Task: estimate the PBEsol with spin–orbit coupling result for YCuSb2 in P4/nmm.
Answer: highest phonon energy 24 meV

Task: estimate the r²SCAN+rVV10 result for ordered Mg0.5Cd0.5Te in Pmn2_1.
Answer: spontaneous polarisation 44.0 μC/cm², switching barrier upper bound 118 meV/atom, polar well depth upper bound 118 meV/atom, ideal switching field upper bound 29.4 MV/cm and non-polar reference's energy above the crystal 118 meV/atom

Q: What does r²SCAN+U give for AlCrSnO6 in P42nm (at 300 K)?
A: The lattice thermal conductivity (a) is 9.7 W/(m K), the lattice thermal conductivity (b) is 9.7 W/(m K) and the lattice thermal conductivity (c) is 11 W/(m K).

Task: estimate the r²SCAN result for LaZn3As3 in Pnma (remark: without LO-TO splitting).
Answer: highest zone-center phonon 233 cm-1